According to r2SCAN+rVV10, a bilayer of α-In2Se3-type In2S3 (fourfold side down) on α-In2Se3-type In2S3 (fourfold side up) midway between AcBbA BcCaB and AcBbA CaAbC stacking (at 4 GPa vertical pressure, sites listed from the bottom up, capitals for anions) (remark: not checked against measurements; a layer's own planes slip at some shifts, so it may keep its form only by symmetry) has an energy (enthalpy) relative to AcBbA BcCaB stacking of 61.44 meV per unit cell and a distance from the top atomic plane of the lower layer to the bottom atomic plane of the upper layer of 2.716 Å.